Simulation summary

Formula, Space group, Case, Method, Mean radial displacement of the defect's first coordination shell (positive outward) [Å], Maximum change in position of a host atom [Å]
BeCdSSe, P3m1, "neutral Cd vacancy, 36-atom cell", r2SCAN, -0.238, 0.358
MoZrSi4C6, "Pmm2, #25", "neutral C antisite on the Si site (CSi) (site 3 of 4), periodic cell with 48 atoms", r2SCAN, -0.230, 0.295
VTi2Zr2N5, "R-3m, #166", "neutral vanadium monovacancy (v_V), periodic cell with 40 atoms", r2SCAN, 0.066, 0.103
BiAu3Sr2, "Fmmm, #69", "neutral Bi monovacancy (VBi), periodic cell with 36 atoms", r2SCAN, -0.091, 0.136
Al5Ag4, "C2/m, #12", "neutral Al monovacancy (VAl) (next to 6 Ag and 6 Al), periodic cell with 27 atoms", r2SCAN, -0.026, 0.125
Al3Cu2Co2, "Cm, #8", "neutral Al antisite on the Co site (AlCo) (13-fold site), periodic cell with 35 atoms", r2SCAN, 0.047, 0.177
Al3Ga3N5P, "Cm, #8", "neutral Al antisite on the Ga site (AlGa) (site 1 of 3), periodic cell with 36 atoms", r2SCAN, -0.042, 0.053
ZnLaF5, "C2/c, #15", "neutral La monovacancy (VLa), periodic cell with 28 atoms", r2SCAN, 0.257, 0.374
Hf2SnSe5Te, Cm, "neutral Se vacancy (site 4 of 5), 27-atom cell", r2SCAN+D3(BJ), 0.151, 0.304
tetragonal PdO, P42/mmc, "neutral O vacancy, 32-atom cell", r2SCAN, -0.170, 0.177
Hf6ZnGa2, P-62m, "neutral Ga-on-Hf antisite (4-fold site), 27-atom cell", r2SCAN, -0.063, 0.178
SrCuGaN, P4/nmm, "neutral Sr vacancy, 32-atom cell", r2SCAN, 0.182, 0.438
Zn4AgLa2Ge3, "P-4m2, #115", "neutral Zn monovacancy (VZn) (site 3 of 3), periodic cell with 30 atoms", r2SCAN, -0.184, 0.351
Ta2W5Mo, Pbam, "neutral W vacancy (site 2 of 3), 32-atom cell", r2SCAN, -0.025, 0.032
Sc2Co3Ga, R-3m, "neutral Ga vacancy, 24-atom cell", r2SCAN, -0.090, 0.090
ZnLaPS, "R-3m, #166", "neutral P monovacancy (VP), periodic cell with 32 atoms", r2SCAN, -0.130, 1.244